First-principles data

DFT-r2SCAN gives C5Hf4Ta in R-3m an average volume per atom of 12.2 A^3/atom.
r²SCAN+rVV10, against HSE06's band edges gives the Ni_i defect in Ag2HgS3SiTe in Cm a donor level below the CBM of 0.64 eV and a min(ET − EV, EC − ET) for the deepest defect level of 0.45 eV.